Simulation summary

PBEsol+SOC run on MnFeNi4Ga2 [P4/mmm] finished: highest spin magnetic moment among all atomic sites = 3.307 μ_B, largest magnitude of the atomic orbital moment μL = 0.062 μ_B
HISS run on WCo4NiSi9 [R3m, #160], uniaxial strain ∥ [1-100]: -3.6%, transverse dimensions constant finished: theoretical energy gap = 0.0 eV
PET-OMat-S (machine-learned potential) run on Nb2TiN3 [Immm, #71], ε_biax = -1.5% in the (100) plane finished: average volume per atom = 10 A^3/atom
PET-OMat-S (machine-learned potential) run on In3GaP4 [Amm2], +1.5% biaxial strain in the (001) plane finished: lowest zone-center optical phonon frequency (negative if imaginary) = 52.90 cm^-1
r²SCAN run on SnPbMg2Se2Te2 [P3m1], -3% biaxial strain in the (0001) plane finished: me* = 0.43 mₑ
GGA-PBEsol run on Rh3Co4Ni [Pm, #6], under +4.5% shear between [100] and [010] finished: theoretical energy gap = 0.0 eV
r²SCAN run on Pd2PtCd2Se8 [C2/m, #12] finished: density of states within about 0.4 eV of the Fermi energy = 0.265 states/eV per atom
GGA-PBEsol run on Mg3HgZnTe5 [R3m] finished: me* = 0.08 mₑ